First-principles data

| compound | space group | case | theory | energy gap E_g including the 4f states at the r2SCAN+U level [eV] |
|---|---|---|---|---|
| HoWO4Cl | P4/nmm | U: 5, valence: 3 | r2SCAN+U, with Ho³⁺ and U = 5 eV | 4.56 |